First-principles data

compound	symmetry	system	functional	energy of formation [eV/atom]
tetragonal FeV2	I4/mmm	-	r²SCAN	-0.09
Ba2Ac3O2N3	I4/mmm	no spin	r²SCAN+rVV10	-1.94